Calculated properties

Within r2SCAN+U and HSE06, CaMoSbO6 (C2/c) is found to have a static relative permittivity of 15.4.
Gd2MoO6 (I-42m) was studied in r2SCAN and HSE06, where its highest polar longitudinal optical phonon frequency equals 985 cm^-1.
Within DFT (r2SCAN), BeSnP2 (I-42d) (at 600 K) is found to have a frequency below which phonons contribute 50% of κL in 100 nm grains of 75 cm^-1 and a frequency below which phonons contribute 90% of κL in 100 nm grains of 218 cm^-1.
Within DFT (r2SCAN), Na6CdCl8 (Fm-3m) is found to have a distance to the convex hull of 0.0 meV/atom, an E_coh of 3.15 eV/atom and a ρ of 2.51 g/cc.
Within DFT (r2SCAN), La2SiO5 (lanthanum oxyorthosilicate) (C2/c) (at 600 K) is found to have a lattice thermal conductivity (κl) along [100] of 1.3 W/m-K, a b-axis lattice thermal conductivity of 0.98 W/m-K and a LTC along the c-axis of 1.1 W/m-K.
Within hybrid DFT (HSE06), Sr2CuCrO3S (P4/nmm) is found to have an ion-clamped dielectric constant of 4.87, an index of refraction (n) of 2.21, a birefringence Δn of 0.058, a reflectance R (hν < Eg) of 0.142 and a high-frequency polarizability α∞ of 15.7 Å³ per formula unit.
Y3GaO6 (Cmc21) was studied in DFT (r2SCAN), where its elastic modulus c11 equals 267 GPa, its elastic modulus c12 equals 80.5 GPa, its elastic modulus c13 equals 92.9 GPa, its elastic modulus c22 equals 251 GPa, its elastic modulus c23 equals 92.1 GPa and its elastic modulus c33 equals 314 GPa.
Within r2SCAN with spin–orbit coupling, holes in CuSn2As3 (Cc) (remark: The undoped crystal's own electrons and holes change the coefficient by 10 μV/K or more up to 10¹⁹ per cm³ at 300 K, up to 10²⁰ at 600 K and up to 10²⁰ at 900 K, and the second set's often at heavier doping and lower temperature too. Those values, of which some even have their sign reversed, hang on the overlap, and on giving electrons and holes the same relaxation time. r2SCAN can close a real gap) is found to have a thermopower at room temperature for a doping level of 1e+18 cm⁻³ of -41 uV/K, a thermopower at room temperature for a doping level of 1e+19 cm⁻³ of 28 uV/K, a thermopower at room temperature for a doping level of 1e+20 cm⁻³ of 77 uV/K and a thermopower at room temperature for a doping level of 1e+21 cm⁻³ of 33 uV/K.
ZrS2 (zirconium(IV) sulfide) (Fd-3m) (at 600 K) was studied in DFT (r2SCAN), where its frequency below which phonons contribute 50% of κL in 100 nm grains equals 50 cm^-1 and its frequency below which phonons contribute 90% of κL in 100 nm grains equals 97 cm^-1.
Within r2SCAN with spin–orbit coupling, holes in barite-type barium selenate (remark: The holes are so heavy that they may hop rather than move in bands, which the calculation assumes) is found to have a thermopower at 900 K for a doping level of 1e+18 cm⁻³ of 871 uV/K, a thermopower at 900 K for a doping level of 1e+19 cm⁻³ of 672 uV/K, a thermopower at 900 K for a doping level of 1e+20 cm⁻³ of 474 uV/K and a thermopower at 900 K for a doping level of 1e+21 cm⁻³ of 277 uV/K.
Within DFT (r2SCAN), α-anhydrous zinc sulfate (remark: has imaginary modes; without LO-TO splitting) is found to have a highest phonon wavenumber at q = 0 (without LO–TO splitting) of 1213 cm^-1.
Sr2YTaO6 (P21/c) (at 600 K) was studied in DFT (r2SCAN), where its median free path ℓ of the phonons that carry heat equals 11 nm, its median group velocity vg of the heat carriers equals 2.8 km/s and its median heat-carrier lifetime equals 3.4 ps.
Within r2SCAN with spin–orbit coupling, BeSiAsP (Cc) is found to have a relaxation-time-normalized electrical conductivity of the undoped crystal along its most conductive axis at 600 K of 3.5e-05 ×10¹⁸ per Ω m s, a relaxation-time-normalized electrical conductivity of the undoped crystal along its most conductive axis at 900 K of 0.0046 ×10¹⁸ per Ω m s, a second-highest principal conductivity over scattering time at 600 K without doping of 2.8e-05 ×10¹⁸ per Ω m s, a second-highest principal conductivity over scattering time at 900 K without doping of 0.0039 ×10¹⁸ per Ω m s, an undoped electrical conductivity over relaxation time along the third principal axis at 600 K of 2.3e-05 ×10¹⁸ per Ω m s and an undoped electrical conductivity over relaxation time along the third principal axis at 900 K of 0.0032 ×10¹⁸ per Ω m s.
Within r2SCAN+U, Ba2FeO4 (P21/c) (at 300 K) is found to have a lattice thermal conductivity (κl) along [100] of 1.2 W/m-K, a b-axis lattice thermal conductivity of 1.2 W/m-K and a LTC along the c-axis of 1.2 W/m-K.
half-Heusler ThNiSn was studied in DFT (r2SCAN), where its ion-clamped dielectric constant equals 25.6, its ionic dielectric constant ε_ion equals 4.96, its index of refraction (n) equals 5.06, its birefringence Δn equals 0.000, its reflectance R (hν < Eg) equals 0.449 and its high-frequency polarizability α∞ equals 15.0 Å³ per formula unit.
Within DFT (r2SCAN), ZnGaON (Pmc21) is found to have a n (E ∥ a) of 2.200, a refractive index nb (E ∥ b) of 2.217 and a refractive index for light polarized along the c axis of 2.244.